- BGaAl2N4 (I-4): DFT (PBEsol) elastic constant C13 175.4 GPa, elastic constant C33 336.3 GPa, elastic constant C44 202.0 GPa, Poisson's ratio (Hill average) 0.241, Vickers hardness (empirical estimate) 21.82 GPa, longitudinal speed of sound in a polycrystal 10.02 km/s
- In2GaN3 (I4/mmm, no. 139): DFT (r2SCAN) density 8.063 g/cm³, mean distance to the nearest neighbour 2.175 Å, lattice constant a 3.222 Å, lattice constant c 13.54 Å, mean distance from the In site to its 6 nearest neighbours 2.290 Å
- Ti3SiCN3 (P4mm): DFT (PBEsol) (remark: without LO-TO splitting) highest zone-center phonon frequency 671 cm⁻¹
- half-Heusler NbFeBi: DFT (PBEsol) density 10.96 g/cm³, mean distance to the nearest neighbour 2.601 Å, lattice constant a 6.006 Å, mean distance from the Bi site to its 4 nearest neighbours 2.601 Å
- RuMo (R-3m), on the lattice of RuNi: DFT (PBEsol) resistivity at 300 K 7 μΩ cm
- α-KHF2: HSE06@PBE calculated band gap 9.4 eV
- LiGaSb (P63/mmc, no. 194): DFT (PBEsol) density 5.417 g/cm³, mean distance to the nearest neighbour 2.861 Å, lattice constant a 4.888 Å, lattice constant c 5.879 Å, mean distance from the Sb site to its 7 nearest neighbours 2.958 Å
- HfSiC2 (P3m1, no. 156), uniaxial strain ε = -1.6% along [1-100]: DFT (PBEsol) mean transverse strain 0.500 %
- cristobalite-type BPO4 (I-4), +0.5% biaxial strain in the (001) plane: DFT-LDA mean electron effective mass 0.66 electron masses
- InGa2AlAs4 (P-4m2, no. 115): GFN1-xTB (tight binding) volume 24 Å³ per atom
- CsKBr2 (P4/mmm, no. 123): DFT (PBEsol) transverse speed of sound in a polycrystal 1.405 km/s, elastic Debye temperature 134.3 K
- YScGaN3 (P3m1, no. 156), under biaxial strain of -2.25% in the (0001) plane, other dimensions fixed: DFT (PBEsol) mean distance to the nearest neighbour 2.201 Å, shortest distance from Ga to its first shell of neighbours 2.146 Å, longest distance from Ga to its first shell of neighbours 2.172 Å
- zinc-blende CdTe (F-43m), +0.75% biaxial strain in the (111) plane: PW91 calculated smallest direct gap 0.666 eV [lab value: unstrained CdTe (zinc blende, F-43m): band gap 1.5 eV]
- TaMo2 (I4/mmm, no. 139): DFT (PBEsol) resistivity at 300 K 4 μΩ cm
- antifluorite Li2Te: PBE+D3 (remark: doubtful) mean electron effective mass 0.30 electron masses
- SrSn2Si2 (P-3m1, no. 164), lattice parameters set to SrAl2Si2 values: DFT (PBE) density of states within about 0.2 eV of the Fermi level 0.426 states/eV per atom
- B2PSb (R3m, no. 160), uniaxial strain ε = +1.5% along [0001]: PBE+D3(BJ) calculated band gap 0.3 eV
- TaW2 (I4/mmm, no. 139): DFT (PBEsol) density 18.69 g/cm³, mean distance to the nearest neighbour 2.744 Å, lattice constant a 3.184 Å, lattice constant c 9.618 Å, mean distance from the W site to its 10 nearest neighbours 2.839 Å
- AlB3N4 (P-43m, no. 215): WC mean electron effective mass 0.40 electron masses
- HfZr2NbN4 (P-6m2, no. 187): DFT (PBEsol) formation energy -1.7 eV per atom
- CaRu2P2 (I4/mmm): DFT (PBEsol) resistivity times mean free path, ρλ (along c) 13.44 10⁻¹⁶ Ω m²
- Mg3BiAs (C2/m, no. 12): DFT (PBEsol) mean distance from Bi to its 7 nearest neighbours 2.944 Å, mean distance from As to its 7 nearest neighbours 2.849 Å
- GaAlP2 (P-4m2, no. 115), under biaxial strain of +3.6% in the (110) plane, other dimensions fixed: GFN1-xTB (tight binding) energy relative to the unstrained cell 25.35 meV/atom, mean in-plane stress, positive in tension 4.748 GPa
- MgZnSSe (Pmm2): PET-OMat-S (machine-learned potential) volume 23 Å³ per atom